Crystal & Space group & Functional & Mean E_vac for a set of vacancies [eV] \\
\hline
AlCu2Ho6 & Immm, #71 & DFT-r2SCAN & 1.50 \\